Calculated properties

crystal; space group; system; functional; band gap in RPBE [eV]
Ti4O5; I4/m; compare: mixture; RPBE; 0.00